At the r2SCAN level, SrCuAu4Al2 (space group R-3m) shows a formation energy of -0.5 eV per atom. At the r2SCAN level, YPd5As2 (space group #71) shows an electrons per atom (filled shells, As 4p) of 3.6 and a band centre from the Fermi level (filled shells, As 4p) of -4.64 eV. At the r²SCAN+rVV10 level, Cu2MoSe4 (space group #111) shows an electron density of states mass of 1.7 m_e, an effective density of conduction states at 300 K of 5.7e+19 per cm³, a distance to the next conduction band of 0.36 eV, a hole mass of 1.0 m_e, a hole density of states mass of 2.2 m_e and an effective density of valence states at 300 K of 8.1e+19 per cm³. At the r2SCAN level, La2Mg4NiCu (space group #38) shows a states at the Fermi level per eV per atom of its element (La 5d) of 0.93, a states at the Fermi level per eV per atom of its element (La 4f) of 0.074, a states at the Fermi level per eV per atom of its element (Ni 3d) of 0.30 and a states at the Fermi level per eV per atom of its element (Cu 3d) of 0.042.